Q: What does r²SCAN give for tetragonal Na₂CaV₄O₁₂ (space group P4/nbm)?
A: The nearest neighbours (V–O) is 1.65 Å, the nearest neighbours (Na–O) is 2.37 Å and the nearest neighbours (Ca–O) is 2.44 Å.

Q: What does r²SCAN give for trigonal CaRhAsO₆ (space group P3̄1c)?
A: The nearest neighbours (As–O) is 1.84 Å, the nearest neighbours (Rh–O) is 1.95 Å and the nearest neighbours (Ca–O) is 2.37 Å.

Q: What does r²SCAN give for orthorhombic La₃RhSi₂ (space group Pnma)?
A: The nearest neighbours (Rh–Si) is 2.61 Å, the nearest neighbours (La–Rh) is 2.88 Å and the nearest neighbours (La–Si) is 3.03 Å.

Task: estimate the r²SCAN result for cubic HfTiMn₂ (space group Fm3̄m).
Answer: nearest neighbours (Hf–Mn) 2.77 Å and nearest neighbours (Ti–Mn) 2.77 Å

Q: What does r²SCAN give for Sr(OH)At (space group Pnma)?
A: The nearest neighbours (O–H) is 0.96 Å, the nearest neighbours (Sr–O) is 2.46 Å and the nearest neighbours (H–At) is 3.16 Å.

Q: What does r²SCAN give for triclinic Au₈ZnGa₂ (space group P1̄)?
A: The nearest neighbours (Au–Ga) is 2.57 Å and the nearest neighbours (Au–Zn) is 2.74 Å.

Task: estimate the r²SCAN result for cubic NbFe₃ (space group Fm3̄m).
Answer: nearest neighbours (Fe–Fe) 2.57 Å and nearest neighbours (Nb–Fe) 2.57 Å

Task: estimate the r²SCAN result for tetragonal Ca₂Pt₄Ga₃Bi (space group P4̄m2).
Answer: nearest neighbours (Pt–Ga) 2.42 Å, nearest neighbours (Pt–Bi) 2.76 Å and nearest neighbours (Ca–Pt) 3.19 Å

Task: estimate the r²SCAN+rVV10 result for NaBaTaSe4 (space group P21/m).
Answer: nearest neighbours (Ta–Se) 2.36 Å, nearest neighbours (Na–Se) 3.08 Å and nearest neighbours (Ba–Se) 3.22 Å

Q: What does r²SCAN give for Mg3Cu7Si4 (space group C2/m)?
A: The nearest neighbours (Cu–Si) is 2.30 Å and the nearest neighbours (Mg–Si) is 2.70 Å.

Task: estimate the r²SCAN result for trigonal Fe₂Co (space group P3̄m1).
Answer: nearest neighbours (Fe–Co) 2.45 Å

Task: estimate the r²SCAN result for orthorhombic Ti₁₂NiGa₃ (space group Pmmm).
Answer: nearest neighbours (Ti–Ti) 2.41 Å, nearest neighbours (Ti–Ni) 2.73 Å and nearest neighbours (Ti–Ga) 2.81 Å

Task: estimate the r²SCAN result for tetragonal Nb₅B₂P (space group I4/mcm).
Answer: nearest neighbours (B–B) 1.99 Å, nearest neighbours (Nb–B) 2.40 Å and nearest neighbours (Nb–P) 2.63 Å

Task: estimate the r²SCAN+U result for monoclinic GaWMoO₆ (space group Pc).
Answer: nearest neighbours (W–O) 1.90 Å, nearest neighbours (Ga–O) 1.94 Å and nearest neighbours (Mo–O) 1.99 Å

Task: estimate the r²SCAN+rVV10 result for monoclinic La₆Ge₃SeS₂ (space group C2/m).
Answer: nearest neighbours (La–Ge) 3.02 Å, nearest neighbours (La–S) 3.06 Å and nearest neighbours (La–Se) 3.10 Å

Q: What does r²SCAN give for SrNi4B (space group P6/mmm)?
A: The nearest neighbours (Ni–B) is 2.02 Å, the nearest neighbours (Ni–Ni) is 2.50 Å and the nearest neighbours (Sr–Ni) is 2.91 Å.

Task: estimate the r²SCAN result for orthorhombic Zr₁₂In₃Sb (space group Pmmm).
Answer: nearest neighbours (Zr–Zr) 2.79 Å, nearest neighbours (Zr–In) 3.14 Å and nearest neighbours (Zr–Sb) 3.14 Å

Q: What does r²SCAN give for Ca5Sn (space group Cmmm)?
A: The nearest neighbours (Ca–Sn) is 3.44 Å and the nearest neighbours (Ca–Ca) is 3.53 Å.

Task: estimate the r²SCAN result for Rb2KIrF6 (space group Fm-3m).
Answer: nearest neighbours (Ir–F) 2.01 Å, nearest neighbours (K–F) 2.47 Å and nearest neighbours (Rb–F) 3.17 Å

Q: What does r²SCAN give for orthorhombic V₂IrPd (space group Pmmn)?
A: The nearest neighbours (V–Ir) is 2.63 Å and the nearest neighbours (V–Pd) is 2.67 Å.

Task: estimate the r²SCAN result for V2FeCo (space group P4/mmm).
Answer: nearest neighbours (V–Co) 2.51 Å and nearest neighbours (V–Fe) 2.51 Å

Task: estimate the r²SCAN+U result for orthorhombic BiCr₂SbO₈ (space group Cmmm).
Answer: nearest neighbours (Sb–O) 1.97 Å, nearest neighbours (Cr–O) 1.99 Å and nearest neighbours (Bi–O) 2.05 Å

Task: estimate the r²SCAN result for ScCo3Ge2 (space group C2/m).
Answer: nearest neighbours (Co–Ge) 2.24 Å, nearest neighbours (Co–Co) 2.38 Å, nearest neighbours (Sc–Co) 2.84 Å and nearest neighbours (Sc–Ge) 2.88 Å

Q: What does r²SCAN+rVV10 give for monoclinic Ca₆SbAs₂I₃ (space group C2/m)?
A: The nearest neighbours (Ca–As) is 2.91 Å, the nearest neighbours (Ca–Sb) is 3.05 Å and the nearest neighbours (Ca–I) is 3.32 Å.

Q: What does r²SCAN+rVV10 give for rhombohedral K₃NaCe₃S₈ (space group R3̄m)?
A: The nearest neighbours (Ce–S) is 2.70 Å, the nearest neighbours (Na–S) is 2.88 Å and the nearest neighbours (K–S) is 3.16 Å.

Q: What does r²SCAN+rVV10 give for orthorhombic Rb₃BrF₂ (space group Immm)?
A: The nearest neighbours (Rb–F) is 2.68 Å and the nearest neighbours (Rb–Br) is 3.53 Å.

Task: estimate the r²SCAN result for hexagonal TmCuSi (space group P6₃/mmc).
Answer: nearest neighbours (Cu–Si) 2.35 Å and nearest neighbours (Tm–Cu) 2.99 Å

Task: estimate the r²SCAN result for tetragonal Ti₂NiIn (space group P4/mmm).
Answer: nearest neighbours (Ti–Ni) 2.61 Å and nearest neighbours (In–In) 2.89 Å

Q: What does r²SCAN give for Cu2Cr3TaS8 (space group Pmma)?
A: The nearest neighbours (Cu–S) is 2.23 Å, the nearest neighbours (Cr–S) is 2.37 Å and the nearest neighbours (Ta–S) is 2.44 Å.

Task: estimate the r²SCAN result for Ba3Mg2Au4Zn2 (space group P-3m1).
Answer: nearest neighbours (Au–Zn) 2.66 Å, nearest neighbours (Mg–Au) 2.71 Å and nearest neighbours (Ba–Au) 3.39 Å

Task: estimate the r²SCAN result for Na2NiH5 (space group P4/mmm).
Answer: nearest neighbours (Ni–H) 1.52 Å and nearest neighbours (Na–H) 2.44 Å

Task: estimate the r²SCAN result for cubic UV₂Al₂₀ (space group Fd3̄m).
Answer: nearest neighbours (V–Al) 2.55 Å, nearest neighbours (Al–Al) 2.67 Å and nearest neighbours (U–Al) 3.11 Å